- Mg2MnI3Br3 (space group P1): LAK (remark: doubtful: it includes the strain energy of another functional's geometry) ΔH$_{mix}$ relative to Mg$_2$MnI$_6$ (P$\bar{3}$1m) and Mg$_2$MnBr$_6$ (P$\bar{3}$1m) 11.27 meV/atom
- Mg2MnIBr5 (space group Cm): HSE06 (remark: doubtful: it includes the strain energy of another functional's geometry) ΔH$_{mix}$ relative to Mg$_2$MnI$_6$ (P$\bar{3}$1m) and Mg$_2$MnBr$_6$ (P$\bar{3}$1m) 4.764 meV/atom